{"compound": "Si-I", "system": "Pd substitutional, charge -1, spin 1/2, about C1 symmetry, nucleus: Si with 3 Si at 2.34 to 2.38 Å and 1 Pd at 2.36 Å, 2.36 Å from the atom with the most spin", "method": "hybrid DFT (HSE06)", "remark": "not the lowest state that a search found; the ground state is unsure; rough, as it's sensitive to the k-mesh; the isotropic part lacks core polarization", "isotropic ²⁹Si hyperfine coupling a [MHz]": -130, "axial ²⁹Si hyperfine coupling b (A∥ = a + 2b) [MHz]": -17.0}
{"compound": "α-quartz SiO2", "space_group": "P3221", "system": "P on O's site, charge +1, spin 1, about C1 symmetry, nucleus: Si with 3 O at 1.58 to 1.60 Å and 1 P at 2.21 Å, 2.21 Å from the atom with the most spin", "method": "DD-PBE0 on HSE06 geometries", "remark": "the ground state is unsure; the isotropic part lacks core polarization", "isotropic ²⁹Si hyperfine coupling a [MHz]": -5.62, "axial ²⁹Si hyperfine coupling b (A∥ = a + 2b) [MHz]": -2.07}
{"compound": "4H-SiC", "space_group": "P63mc", "system": "F on C's site, 4H polytype, charge 0, spin 1/2, on the quasi-cubic site of C, about Cs symmetry, nucleus: Si with 4 C at 1.88 to 1.89 Å, 2.87 Å from the atom with the most spin, mean of 2 alike", "method": "r2SCAN on HSE06 geometries", "remark": "the isotropic part lacks core polarization", "isotropic ²⁹Si hyperfine coupling a [MHz]": -20.9, "axial ²⁹Si hyperfine coupling b (A∥ = a + 2b) [MHz]": -0.74}
{"compound": "beta-Si3N4", "system": "Sb atom occupying a Si lattice site, charge 0, spin 1/2, about Cs symmetry, nucleus: Si with 4 N at 1.70 to 1.73 Å, 3.23 Å from the atom with the most spin", "method": "DD-PBE0 on HSE06 geometries", "remark": "this charge is never the stable one; the isotropic part lacks core polarization", "isotropic ²⁹Si hyperfine coupling a [MHz]": -10.0, "axial ²⁹Si hyperfine coupling b (A∥ = a + 2b) [MHz]": -1.12}